formula  case  method  remark  isotropic 73Ge hyperfine parameter at the most spin-polarized atom in charge state 0 [MHz]
interstitial H near the GeO2/Ge(111) interface  5.8 Å into the amorphous GeO2 from interface 1, bonded to 1 O at charge +1, bonded to 1 O at charge -1  hybrid DFT (HSE06)  one site in one model; the H stays a proton, with its electrons on the stack's own atoms; this method missed its lab check  -663.9